cubic ceric oxide, Co at an interstitial site by r2SCAN (remark: this charge state isn't settled) → Bader charge of the Co atom (defect charge +5) 1.48 e
gaseous SnHCl3, name: trichlorohydridotin by binary-encounter-Bethe (BEB) theory on G0W0 levels//ωB97X-D3(BJ) (remark: not checked against measurements) → electron-impact ionization rate coefficient (Maxwellian electrons, kT = 2 eV) 2.2e-16 m³/s, electron-impact ionization rate coefficient (Maxwellian electrons, kT = 3 eV) 2.3e-15 m³/s, electron-impact ionization rate coefficient (Maxwellian electrons, kT = 5 eV) 1.8e-14 m³/s, electron-impact ionization rate coefficient (Maxwellian electrons, kT = 10 eV) 9.9e-14 m³/s
alpha-aluminum(III) oxide, Re dopant on an Al site, energetically preferred configuration in each charge state by HSE06 (remark: not checked against measurements) → transition level above valence band (+1/0) 4.75 eV, pressure coefficient of the transition level's height above the valence band (+1/0) 3 meV/GPa, pressure coefficient of the transition level's depth below the conduction band (+1/0) 48 meV/GPa
clean GaN(10-10), surface Ga atom (bonded to 3 N, and to O of the adsorbate; level with the adsorbate-free surface's top heavy atom) beside intact adsorbed AlMe2(OiPr), adsorbate coverage of 1.01 per nm² by PBEsol ΔSCF on r2SCAN+rVV10 geometries (remark: its lab check passed, but had no case like this; at best metastable, as a reacted form is lower) → core-level Ga 2p3/2 binding-energy shift (relative to the substrate's own line) 0.15 eV